First-principles data

| Compound | Space group | System | Functional | Remark | Result |
|---|---|---|---|---|---|
| Ag2 S1 Te2 (010) | C2/m | 8.5 Å thin film | vdW-DF2 | doubtful: it includes the strain energy of another functional's geometry | surface energy 0.28 J/m2 |
| ZrPdNiSn | F-43m | Ta substituting for Zr, 1 in 8 | DFT (PBEsol) | - | substitution energy 1.44 eV |